Simulation summary

r2SCAN meta-GGA run on B-type holmium oxide (remark: 4f moments left out) finished: net spin moment = 0.00 μB per atom
r2SCAN meta-GGA run on Ti3InB (Pm-3m) finished: net spin moment = 0.00 μB per atom
DFT (PBEsol) run on Pr5Os2Ag (I4/mcm) (remark: 4f moments left out) finished: net spin moment = 0.00 μB per atom
r2SCAN meta-GGA run on La2MgMnO6 (R-3) finished: net spin moment = 0.00 μB per atom
r2SCAN meta-GGA run on Ni2Bi3 (R-3c) finished: net spin moment = 0.00 μB per atom
HSE06 hybrid DFT run on Ag2GaAlSe2S2 (C2) finished: net spin moment = 0.00 μB per atom
r2SCAN meta-GGA run on NdRe2Ge2 (Imma) (remark: 4f moments left out) finished: net spin moment = 0.00 μB per atom
r2SCAN meta-GGA run on Sr2TmTaO6 (P21/c) (remark: 4f moments left out) finished: net spin moment = 0.00 μB per atom
r2SCAN meta-GGA run on SrCu2Sb2 (P4/nmm) finished: net spin moment = 0.00 μB per atom
r2SCAN meta-GGA run on SrNdSi4 (I-4m2) (remark: 4f moments left out) finished: net spin moment = 0.00 μB per atom
r2SCAN meta-GGA run on CuGaGeS4 (I-4) finished: net spin moment = 0.00 μB per atom
r2SCAN meta-GGA run on CuScSe2 (C2/m) finished: net spin moment = 0.00 μB per atom